Simulation summary

According to r2SCAN meta-GGA, FrCrN<sub>2</sub> in Fd-3m has a μ_0M_s of 0.17 T and a P(E<sub>F</sub>) of 97 %.